Within r2SCAN, the Σ13 (31-40)[0001] symmetric tilt grain boundary in hcp Zr (remark: not checked against measurements) is found to have an ideal work of cleavage of the bulk crystal on the GB planes of 3.62 J/m^2.

the Σ59 (3 3 10)[1-10] symmetric tilt grain boundary in bcc Ta was studied in r2SCAN (remark: not checked against measurements), where its ideal work of cleavage of the bulk crystal on the GB planes equals 5.83 J/m^2.